First-principles data

formula & case & functional & remark & smallest-magnitude principal value of the ²⁷Al hyperfine tensor [MHz] & intermediate-magnitude principal value of the ²⁷Al hyperfine tensor [MHz] & largest-magnitude principal component of A(²⁷Al) [MHz] \\
\hline
AlN & B$_\text{Al}$–Mg$_\text{Al}$ center, charge +1, spin 1, about Cs symmetry, nucleus: Al with 4 N at 1.87 to 1.92 Å, 1.92 Å from the atom with the most spin & hybrid DFT (HSE06) & the isotropic part lacks core polarization & -10.9 & -12.6 & -12.9 \\